1. F on O's site in amorphous InGaZnO4, at an O site originally bonded to Ga at 1.89 Å, Ga at 1.89 Å, In at 2.20 Å: HISS (remark: a learned potential made the glass; not checked against measurements; one site in one model) energy change on filling the oxygen vacancy from ½F2 (charge 0 before and +1 after, Fermi level at the conduction band edge, negative if favourable) -4.77 eV, energy change on filling the oxygen vacancy from ½F2 (charge +2 before and +1 after, Fermi level at the conduction band edge, negative if favourable) -4.68 eV
2. substitutional F on the O site in amorphous In-Zn-O (In:Zn = 1:3), local environment of the original O: three Zn–O bonds (1.93, 1.96, 2.19 Å), one In–O bond (2.17 Å): DFT-HSE06 (remark: a learned potential made the glass; not checked against measurements; one site in one model) energy change on filling the oxygen vacancy from ½F2 (charge 0 before and +1 after, Fermi level at the conduction band edge, negative if favourable) -5.00 eV, energy change on filling the oxygen vacancy from ½F2 (charge +2 before and +1 after, Fermi level at the conduction band edge, negative if favourable) -4.28 eV
3. N on O's site in amorphous In-Ga-Zn oxide (In:Ga:Zn = 3:2:1), at an O site originally bonded to Ga at 1.86 Å, Ga at 1.95 Å, In at 2.15 Å: HISS (remark: a learned potential made the glass; not checked against measurements, and a related check on crystals missed; one site in one model) energy change on filling the oxygen vacancy from ½N2 (charge 0 before and -1 after, Fermi level at the conduction band edge, negative if favourable) -0.84 eV, energy change on filling the oxygen vacancy from ½N2 (charge +2 before and -1 after, Fermi level at the conduction band edge, negative if favourable) -0.57 eV
4. substitutional N on the O site in amorphous In-Zn-O (In:Zn = 1:1), O site, d(O–Zn) = 1.97, 1.98, 2.02 Å and d(O–In) = 2.21 Å in the defect-free cell: DFT-HSE06 (remark: a learned potential made the glass; not checked against measurements, and a related check on crystals missed; one site in one model) energy change on filling the oxygen vacancy from ½N2 (charge 0 before and -1 after, Fermi level at the conduction band edge, negative if favourable) 0.39 eV, energy change on filling the oxygen vacancy from ½N2 (charge +2 before and -1 after, Fermi level at the conduction band edge, negative if favourable) 1.33 eV
5. substitutional Cl on the O site in amorphous In-Ga-O (In:Ga = 1:2), at the position of a host O atom formerly bound to Ga (1.86 Å), Ga (1.87 Å) and Ga (2.06 Å): HSE06 (relaxed in HSE06) (remark: a learned potential made the glass; not checked against measurements; one site in one model; includes a lasting rearrangement of the glass) energy change on filling the oxygen vacancy from ½Cl2 (charge 0 before and +1 after, Fermi level at the conduction band edge, negative if favourable) -2.29 eV, energy change on filling the oxygen vacancy from ½Cl2 (charge +2 before and +1 after, Fermi level at the conduction band edge, negative if favourable) -2.03 eV
6. substitutional N on the O site in amorphous Ga-Zn-O (Ga:Zn = 1:1), on a threefold-coordinated O site with Ga (1.83, 1.84 Å) and Zn (1.98 Å) neighbors in the pristine host: DD-PBE0 (remark: a learned potential made the glass; not checked against measurements, and a related check on crystals missed; one site in one model) energy change on filling the oxygen vacancy from ½N2 (charge 0 before and -1 after, Fermi level at the conduction band edge, negative if favourable) -1.66 eV, energy change on filling the oxygen vacancy from ½N2 (charge +2 before and -1 after, Fermi level at the conduction band edge, negative if favourable) -4.69 eV
7. N occupying the oxygen site in amorphous 4:1:1 In-Ga-Zn oxide, on the oxygen site formerly bound to gallium at 2.00 Å, zinc at 2.07 Å and indium at 2.27 and 2.30 Å: DFT-HSE06 (remark: a learned potential made the glass; not checked against measurements, and a related check on crystals missed; one site in one model) energy change on filling the oxygen vacancy from ½N2 (charge +2 before and -1 after, Fermi level at the conduction band edge, negative if favourable) 2.39 eV
8. substitutional F on the O site in amorphous In-Ga-O (In:Ga = 1:1), on a threefold-coordinated O site with Ga (1.84, 1.85 Å) and In (2.18 Å) neighbors in the pristine host: DD-PBE0 (remark: a learned potential made the glass; not checked against measurements; one site in one model) energy change on filling the oxygen vacancy from ½F2 (charge 0 before and +1 after, Fermi level at the conduction band edge, negative if favourable) -3.72 eV, energy change on filling the oxygen vacancy from ½F2 (charge +2 before and +1 after, Fermi level at the conduction band edge, negative if favourable) -5.23 eV